Calculated properties

According to r²SCAN ΔSCF, Be on C's site next to interstitial H in C (Fd-3m) (charge -1, atom: C with 3 C at 1.51 Å and 1 Be at 1.59 Å, 1.6 Å from the defect) (remark: such values missed their lab check; one k-point can split like atoms by about 0.3 eV) has a C 1s core-level shift (CLS) referenced to the ideal bulk crystal of -3.16 eV, an initial-state contribution to the C 1s core-level shift relative to the perfect crystal of -3.30 eV and a final-state relaxation contribution to the C 1s BE shift from the perfect-lattice value of 0.14 eV.
According to PBEsol ΔSCF on r²SCAN+rVV10 geometries, a C atom (bonded to 3 H and Si; one of 3 alike) of intact adsorbed SiMe3(OEt) on hydroxylated m-ZrO$_2$(-111) at a bridging OH coverage of 4.5 nm⁻² (coverage 0.75 × 10¹⁴ cm⁻²) (remark: not checked against measurements; a bond of the surface opens) has a core-level C 1s binding-energy shift (relative to C bonded to 3 H and Si in gaseous SiMe3(OEt)) of -0.30 eV.
According to CCSD(T) with a fixed core hole on r²SCAN+rVV10 geometries, a C atom (bonded to 2 O and C) of gaseous propionic acid (EtCOOH) (isolated gas-phase molecule) has a C 1s binding energy shift relative to C bonded to 4 H in gas-phase CH$_4$ of 4.33 eV.
At the PBEsol ΔSCF on r²SCAN+rVV10 geometries level, a C atom (bonded to 3 H and C; C-C 1.52 Å) of intact adsorbed ZnEt2 on Ru(0001) with a quarter monolayer of atomic oxygen adsorbed at hcp hollows in a (2×2) arrangement (coverage 0.57 × 10¹⁴ cm⁻²) (remark: not checked against measurements; at best metastable, as a reacted form is lower) shows a ΔBE (C 1s, adsorbate-free surface WF added) vs. C bonded to 3 H and C in DEZn gas of -1.25 eV.
At the PBEsol ΔSCF on r²SCAN+rVV10 geometries level, a C atom (bonded to H, 2 C and Hf, and to Mo of the surface) of intact adsorbed HfCp(NMe2)3 on bare Mo(110) (coverage 0.89 per nm²) (remark: not checked against measurements; partly dissociated, with a bond stretched by over 18%) shows a core-level C 1s binding-energy shift (relative to C bonded to H, 2 C and Hf in gaseous HfCp(NMe2)3, after adding the adsorbate-free surface's work function) of -1.11 eV.
At the r²SCAN ΔSCF on r²SCAN+rVV10 geometries level, a C atom (bonded to H and 2 C, and to Ir of the surface; one of 3 alike) of intact adsorbed CpH on p(2×2)-O/Ir(111) (0.25 ML, fcc hollow) (coverage 0.98 × 10¹⁴ cm⁻²) (remark: not checked against measurements; a bond of the surface opens) shows a core-level C 1s binding-energy shift (relative to C bonded to H and 2 C in gaseous CpH, a mean over 3 such atoms, after adding the adsorbate-free surface's work function) of -0.74 eV, an initial-state part of the C 1s shift (relative to C bonded to H and 2 C in gaseous CpH, a mean over 3 such atoms, after adding the adsorbate-free surface's work function) of 2.22 eV and a final-state (screening) part of the C 1s shift (relative to C bonded to H and 2 C in gaseous CpH, a mean over 3 such atoms, after adding the adsorbate-free surface's work function) of -2.96 eV.
According to r²SCAN ΔSCF on r²SCAN+rVV10 geometries, a C atom (in a molecule with no bond to the surface; bonded to 3 C and Ir) of intact adsorbed (1,5-cyclooctadiene)(ethylcyclopentadienyl)iridium on low-cristobalite SiO$_2$ (101) facet terminated by single silanols at 4.9/nm² (coverage 0.61 × 10¹⁴ cm⁻²) (remark: not checked against measurements) has a core-level C 1s binding-energy shift (relative to C bonded to 3 C and Ir in gaseous Ir(EtCp)(cod)) of 0.21 eV, an initial-state part of the C 1s shift (relative to C bonded to 3 C and Ir in gaseous Ir(EtCp)(cod)) of 0.73 eV and a final-state (screening) part of the C 1s shift (relative to C bonded to 3 C and Ir in gaseous Ir(EtCp)(cod)) of -0.52 eV.
According to r²SCAN ΔSCF on r²SCAN+rVV10 geometries, a C atom (in C2H6ClSi; bonded to 3 H and Si; one of 2 alike) of reacted SiMe2Cl2 (split into C2H6ClSi (on Hf and O) and Cl (on Hf)) on bare monoclinic HfO2(-111) (coverage 0.76 per nm²) (remark: not checked against measurements; other products may be lower) has a core-level C 1s binding-energy shift (relative to C bonded to 3 H and Si in gaseous SiMe2Cl2) of -0.75 eV, an initial-state part of the C 1s shift (relative to C bonded to 3 H and Si in gaseous SiMe2Cl2) of 0.22 eV and a final-state (screening) part of the C 1s shift (relative to C bonded to 3 H and Si in gaseous SiMe2Cl2) of -0.97 eV.
According to r²SCAN ΔSCF on HSE06 geometries, a C atom (bonded to 1 O at 1.44 Å and 3 Si at 1.90 to 1.93 Å; 2.5 Å from the defect's centre; 0.1 Å into the 4H-SiC from the interface) at interstitial H (charge +1; 2.1 Å into the 4H-SiC from the interface) in a stack of SiO2 on 4H-SiC(1-100) (remark: atoms' shifts narrowly missed their lab check; one small model of the interface) has a C 1s CLS vs. the mean BE inside defect-free 4H-SiC of 2.65 eV.
According to r²SCAN ΔSCF on r²SCAN+rVV10 geometries, a C atom (bonded to H and 2 C) of intact adsorbed Ru(EtCp)2 on clean (010) face of orthorhombic NiSi (Pnma, shortest axis b) (coverage 0.44 × 10¹⁴ cm⁻²) (remark: not checked against measurements; the thin slab distorts; the surface is metastable, as it has a lower form; partly dissociated, with a bond stretched by over 18%) has a carbon 1s core-electron binding energy plus the adsorbate-free surface's work function, relative to C bonded to H, 2 C and Ru in gas-phase bis(ethylcyclopentadienyl)ruthenium(II) (1.43, 1.43 and 2.18 Å from its heavy neighbours) of -1.05 eV, an initial-state part of the C 1s shift (relative to C bonded to H, 2 C and Ru in gaseous Ru(EtCp)2, 1.43, 1.43 and 2.18 Å from its heavy neighbours, after adding the adsorbate-free surface's work function) of 0.77 eV and a final-state (screening) part of the C 1s shift (relative to C bonded to H, 2 C and Ru in gaseous Ru(EtCp)2, 1.43, 1.43 and 2.18 Å from its heavy neighbours, after adding the adsorbate-free surface's work function) of -1.82 eV.
According to r²SCAN ΔSCF, a substitutional Ca impurity at the Si site in 4H-silicon carbide (P6$_3$mc) (4H polytype, charge -2, on the Si site with 4 C at 1.88 to 1.89 Å, atom: C with 3 Si at 1.79 to 1.80 Å and 1 Ca at 2.24 Å, 2.2 Å from the defect) (remark: such values missed their lab check) has a C 1s binding energy shift with respect to the corresponding site in the pristine bulk of -2.26 eV, a C 1s core-level binding energy shift relative to the average over C sites in the perfect crystal of -2.29 eV, an initial-state C 1s binding-energy shift with respect to the corresponding site in the pristine crystal of -2.22 eV and a screening contribution to the C 1s binding-energy shift with respect to the corresponding site in the pristine crystal of -0.04 eV.
According to PBEsol ΔSCF on r²SCAN+rVV10 geometries, a C atom (in C6H15O3Ti; bonded to 3 H and C; one of 4 alike) of the adsorbed product of the step O-Ti(OiPr)3* + H2O → O-Ti(OH)(OiPr)2* + iPrOH (earlier: Ti(OiPr)4 binds at O-H and loses OiPr as iPrOH) on OH-terminated amorphous Ta$_2$O$_5$ (4.7 OH nm⁻²) (coverage 0.79 × 10¹⁴ cm⁻²) (remark: not checked against measurements; one small patch, and a learned potential made the glass; the surface is metastable, as it has a lower form; the product may have lower forms) has a core-level C 1s binding-energy shift (relative to C bonded to 3 H and C in gaseous Ti(OiPr)4) of -1.00 eV.
At the r²SCAN ΔSCF on r²SCAN+rVV10 geometries level, a C atom (bonded to 3 H and C; C-C 1.49 Å) of intact adsorbed acetylacetone (enol) on hydroxylated (001) face of anatase-phase TiO$_2$ bearing 4.7 terminal OH groups per square nanometer (coverage 0.78 × 10¹⁴ cm⁻²) (remark: not checked against measurements; the real surface's full reconstruction is left out) shows a C 1s binding energy shift relative to C bonded to 3 H and C in gas-phase Hacac (1.50 Å from its heavy neighbor) of -0.43 eV, an initial-state part of the C 1s shift (relative to C bonded to 3 H and C in gaseous Hacac, 1.50 Å from its heavy neighbour) of 0.77 eV and a final-state (screening) part of the C 1s shift (relative to C bonded to 3 H and C in gaseous Hacac, 1.50 Å from its heavy neighbour) of -1.20 eV.
At the PBEsol ΔSCF on r²SCAN+rVV10 geometries level, a C atom (bonded to 2 H, C and In) of intact adsorbed (3-dimethylaminopropyl)dimethylindium on pristine Cu(111) (coverage 1.14 × 10¹⁴ cm⁻²) (remark: not checked against measurements; partly dissociated, with a bond stretched by over 18%; at best metastable, as a reacted form is lower) shows a core-level C 1s binding-energy shift (relative to C bonded to 2 H, C and In in gaseous InMe2(dmp), after adding the adsorbate-free surface's work function) of -0.97 eV.
At the r²SCAN ΔSCF on r²SCAN+rVV10 geometries level, a C atom (in C11H10Co2O5; bonded to 2 C and 2 Co) of the adsorbed product of the step CCTBA → CO* + C11H10Co2O5* (CCTBA dissociates at its Co-C bond) on pristine Co(0001) (coverage 1.19 × 10¹⁴ cm⁻²) (remark: not checked against measurements; the product may have lower forms) shows a core-level C 1s binding-energy shift (relative to C bonded to 2 C and 2 Co in gaseous CCTBA, after adding the adsorbate-free surface's work function) of -1.67 eV, an initial-state part of the C 1s shift (relative to C bonded to 2 C and 2 Co in gaseous CCTBA, after adding the adsorbate-free surface's work function) of 0.42 eV and a final-state (screening) part of the C 1s shift (relative to C bonded to 2 C and 2 Co in gaseous CCTBA, after adding the adsorbate-free surface's work function) of -2.09 eV.
At the r²SCAN ΔSCF on r²SCAN+rVV10 geometries level, a C atom (in CO; bonded to O, and to N and Si of the surface) of reacted CO (inserted into a surface Si-N bond) on amorphous Si$_3$N$_4$ surface with F and NH densities of 4.3 and 4.3 nm⁻², respectively (coverage 0.86 × 10¹⁴ cm⁻²) (remark: not checked against measurements; one small patch, and a learned potential made the glass; the surface is metastable, as it has a lower form; other products may be lower; less sure, as electrons probably drifted into a level that the hole pulls down) shows a ΔBE(C 1s) vs. C bonded to O in CO(g) of -4.52 eV and a final-state contribution to the C 1s core-level shift relative to C bonded to O in gas-phase CO of -3.91 eV.